DFT results

| Formula | Space group | Case | Functional | Remark | Result |
|---|---|---|---|---|---|
| SiO2/Si(001) structure after nitridation | - | O atom (bonded to 2 Si at 1.64 Å with an angle of 133°; 2.9 Å from the defect's centre; 0.2 Å into the amorphous SiO2 from the interface) at a regular Si-Si bond with added F (charge +1; 1.2 Å into the Si from the interface) in a stack | HSE06 ΔSCF | atoms' shifts narrowly missed their lab check; one small model of the interface | O 1s core-level shift (CLS) referenced to the same atom in the defect-free cell 0.81 eV |
| CHNH2* → CHNH* + H* on Mo(110) | - | - | rev-vdW-DF2 | not checked against measurements | energy of reaction with all species adsorbed separately -1.14 eV |
| I* on W(110) | - | - | RPBE//rev-vdW-DF2 | the same calculation in rev-vdW-DF2 missed its lab check on binding energies | harmonic Gibbs free energy of adsorption at 10 Pa and 200 °C -2.00 eV; harmonic Gibbs free energy of adsorption at 10 Pa and 300 °C -1.79 eV; harmonic Gibbs free energy of adsorption at 10 Pa and 400 °C -1.58 eV |
| a 4-atom Ta cluster on α-cristobalite SiO2(101) with 4.9 F per nm² | - | unreacted with the surface | rev-vdW-DF2 | the same calculation in r2SCAN+rVV10 missed its lab check; rests on an intact structure that is metastable against reacting with the surface | energy of the heaped or upright form less the flat-lying form -1.06 eV |
| zirconium nitride (ZrN) | Fm-3m, #225 | Cu diffusion via vacancies, occupying the Zr lattice site, associated with a missing Zr atom | DFT (r2SCAN) | this method missed its lab check | Ea for diffusion at constant cv 2.88 eV |
| gaseous Bi(NH2)⁺ | - | doublet, cation of: amidobismuth | ωB97X-D3(BJ) | - | harmonic vibrational frequency of mode 1 of 6 (ascending order) 584 cm-1; harmonic vibrational frequency of mode 2 of 6 (ascending order) 698 cm-1; harmonic vibrational frequency of mode 3 of 6 (ascending order) 725 cm-1; harmonic vibrational frequency of mode 4 of 6 (ascending order) 1566 cm-1; harmonic vibrational frequency of mode 5 of 6 (ascending order) 3543 cm-1; harmonic vibrational frequency of mode 6 of 6 (ascending order) 3651 cm-1 |
| the gas-phase dissociative ionization e⁻ + TaCl2Br2 → TaCl2Br⁺ + Br + 2 e⁻ | - | - | r2SCAN-D4//ωB97X-D3(BJ) | not checked against measurements | 0 K thermochemical threshold energy 11.20 eV |
| Au cluster with 3 atoms on θ-TaN(0001), the next N sites being fully occupied by NH | - | most stable configuration found, no reaction with the surface | r2SCAN+rVV10 | this method missed its lab check; the program warned about an electronic state; the slab's magnetism may be an artefact; an idealized termination | Eb = [n E_adatom/slab − E_cluster/slab − (n − 1) E_slab]/n 0.86 eV; energy cost of splitting off one atom as an isolated adatom 1.32 eV; formation energy per metal atom (reference: bulk metal) 1.64 eV; binding energy per atom relative to free atoms (positive = bound) 2.18 eV |
| amorphous mixed oxide of indium, gallium and zinc in the atomic proportions 10:1:1 | - | O atom (bonded to 2 In and 1 Ga; 2.94 Å from the defect) at an O vacancy (charge 0; the missing O was bonded to 3 In; nearest metals In at 1.4 Å, In at 2.1 Å, In at 2.2 Å, In at 3.2 Å and In at 3.6 Å) | DFT (r2SCAN) | not checked against measurements; a learned potential made the glass; with the core hole its sign may differ | initial-state O 1s core-level shift (CLS) from the mean O binding energy in the defect-free film 0.26 eV; initial-state O 1s core-level shift (CLS) from the same atom's binding energy in the pristine structure 0.22 eV |
| a shorted capacitor of tetragonal (P4mm) PbTiO3 (001) between Pt(001) electrodes | - | 21 cation planes thick, ending in PbO, fcc Pt strained to fit the film, abrupt single-domain model, planes counted from the interface that the polarization points away from | r2SCAN+rVV10 | not checked against measurements | out-of-plane polar cation–anion displacement δz in cation plane 13 0.45 Å; out-of-plane polar cation–anion displacement δz in cation plane 14 0.33 Å; out-of-plane polar cation–anion displacement δz in cation plane 15 0.45 Å; out-of-plane polar cation–anion displacement δz in cation plane 16 0.33 Å; out-of-plane polar cation–anion displacement δz in cation plane 17 0.45 Å; out-of-plane polar cation–anion displacement δz in cation plane 18 0.33 Å |
| gas-phase dissociative electron attachment e⁻ + YH(OEt)2 → Y(OEt)2 + H⁻ | - | - | B2GP-PLYP-D3(BJ)//ωB97X-D3(BJ) | not checked against measurements | 0 K thermochemical threshold energy 2.28 eV |
| Si27C18O45H54 model of organosilicate glass (SiCOH) with a methyl-to-silicon ratio of 2:3 | - | reaction Si-O + H2S → Si-SH + H-O of one molecule with one Si-O bond, reactant geometry with the molecule by one typical bond, r(Si–O) = 1.62 Å, θ(Si–O–Si) = 139°, CN(attacked Si) = 4 O, CN(leaving O) = 2 Si | r2SCAN+rVV10 | the glass is a bond-switching model | net charge on the attacked Si by Bader partitioning 3.26 e; AIM charge on the departing oxygen atom -1.65 e; net Bader charge on the reacting molecule's S 0.00 e; net Bader charge on the transferring H 0.01 e |
| gaseous SiH(OMe) | - | name: hydrido(methoxo)silicon | binary-encounter-Bethe (BEB) theory on Hartree-Fock orbitals with an ωB97M-V threshold | not checked against measurements | total ionization cross section at an incident electron energy of 10 eV 0.263 Å²; total ionization cross section at an incident electron energy of 12 eV 0.773 Å²; total ionization cross section at an incident electron energy of 15 eV 1.63 Å²; total ionization cross section at an incident electron energy of 20 eV 3.30 Å²; total ionization cross section at an incident electron energy of 30 eV 5.77 Å²; total ionization cross section at an incident electron energy of 50 eV 7.65 Å² |
| otherwise H-passivated 4H-SiC(0001) surface with bilayer-high steps | - | reaction AlCl3(g) → AlCl2* + Cl* (dissociative adsorption) at two neighbouring atoms of a step's edge (bare C and bare C), A = 2.62 nm² per surface cell | HSE06-D3(BJ)//r2SCAN+rVV10 | not checked against measurements | reaction energy ΔE, separated reactants → product -2.19 eV |
| H-passivated Ge(100)-2×1 surface made up of H–Ge–Ge–H dimers | - | band of the Ge-Si stretch of Si bonded to three C and Ge (mixed with the motion of the slab's own bonds; one mode per cell) at the reacting site after the step Ge-H* + SiMe3(NMe2) → Ge-SiMe3* + HNMe2, in-plane cell area of 1.3 nm² | r2SCAN+rVV10 | the product may have lower forms | bond length averaged over the stretching bonds 2.398 Å; Cartesian spring constant between the bonded atoms along the internuclear axis 7.9 eV/Å²; contribution of the assigned motion to the band 65 % |
| a-InZnO (In:Zn = 1:3) | - | O atom (of those within 4 Å) whose 1s level changes most at an O vacancy (charge +2) | r2SCAN with half a core hole | such values missed their lab check; a learned potential made the glass; some sites include a lasting rearrangement of the glass | site-averaged O K-edge XANES onset energy (3 sites with 4 Zn nearest neighbors, 0.25 Mb cross-section criterion, 1 eV broadening, energy scale aligned with the measured ZnO peak) 531.22 eV; intensity-weighted mean energy of O K-edge absorption in the 528–548 eV range, averaged over 16 sites, with spectra broadened by 1 eV and calibrated to the measured peak of ZnO 538.60 eV; center of gravity of the O K-edge absorption spectrum between 528 and 548 eV (broadened by 1 eV, calibrated against the measured peak of ZnO, lowest of 16 sites) 537.99 eV; normalized first moment of the O K-edge XAS over 528–548 eV (1 eV broadening, energy axis aligned to the experimental ZnO peak, highest of 16 sites) 539.09 eV; 1σ of the O K-edge XANES centroid (N = 16 sites) 0.31 eV; site-averaged O K-edge NEXAFS centroid for the 4 atoms with a first coordination shell of 2 In and 2 Zn (528–548 eV window, 1 eV broadening, calibrated to the experimental peak position of ZnO) 538.35 eV |
| Co substituting for Si at the asymmetric 61.9° grain boundary (1 -5 5)/(-7 -1 1) (Σ17) in fluorite CoSi2 | - | lowest-energy of the configurations sampled, 1.98 antisite atoms nm⁻² | DFT (r2SCAN) | not checked against measurements; may depend on the cell's size | mean segregation energy E_seg per antisite atom referenced to a substitutional site in bulk CoSi2 (negative = favorable) -1.45 eV |
| ScRh3C | Pm-3m, #221 | r²SCAN geometry | r2SCAN + SOC + Boltzmann transport with a constant mean free path | the same calculation in r2SCAN missed its lab check; its Fermi surface is small, so slight doping could change this greatly | apparent carrier conc. n_Hall at 295 K (from magnitude of avg. RH) 0.428 ×10²² cm⁻³; Hall mobility at 295 K divided by the mean free path in nm 0.662 cm2/V·s |
| two-atom system of uncharged Ne and Ru in free space | - | different orbitals for different spins, lowest state found | scalar-relativistic r2SCAN | spin-contaminated, so the true ground state's may differ | number of unpaired electrons (nα − nβ) at r = 0.5 Å 2 |
| reaction Co(Me-amd)2* → Co(Me-amd)* + Me-amd* on Al/Co-terminated CoAl(110) | - | Me-amd: N,N'-dimethylacetamidinate | optB88-vdW//rev-vdW-DF2 | the same calculation in rev-vdW-DF2 missed its lab check; DFT didn't follow the whole path | activation energy (Ea) relative to the adsorbed reactant state 0.43 eV; apparent activation energy relative to the gas-phase reactant -3.17 eV |
| cubic boron phosphide | - | Ti interstitial | DD-RSH-CAM | a lower state may be missing; this method missed its lab check | q_max (stable charge states) 2 e; lower limit of the stable charge states -1 e |
| InGaZnO4 (amorphous, low density, 5.24 g/cm³) | - | Zn atom (bonded to 4 O; 3.42 Å from the defect) at an O vacancy (charge +2; the missing O was bonded to 1 In, 1 Ga and 1 Zn; nearest metals Zn at 2.2 Å, Ga at 3.0 Å, Zn at 3.4 Å, In at 3.4 Å and Zn at 3.4 Å) | HSE06 on r2SCAN geometries | such values missed their lab check; a learned potential made the glass; the structure isn't a minimum in HSE06; includes a lasting rearrangement of the glass | ⁶⁷Zn quadrupolar coupling constant C_Q 27.4 MHz |
| C2H4 adsorbed on amorphous Si3N4 with 4.3 NH2 and 4.3 NH per nm² | - | coverage 0.86 per nm², intact | rev-vdW-DF2//r2SCAN+rVV10 | not checked against measurements; one small patch, and a learned potential made the glass; the surface is metastable, as it has a lower form; at best metastable, as a reacted form is lower in r2SCAN+rVV10 | Ead (negative values indicate attraction to the surface) -0.30 eV |
| Si (Fd-3m) with N on 1.85% of the Si sites (9.2×10²⁰ cm⁻³) | - | periodic array of neutral dopants, at the undoped r2SCAN lattice, site symmetry 3m, no spin-orbit coupling | TASK on r2SCAN geometries | not checked against measurements; another form is close in energy, and other methods may prefer it | N-projected weight of the conduction-band edge 2.3 %; spin splitting at the bottom of the conduction band (E_minority − E_majority) 0.119 eV |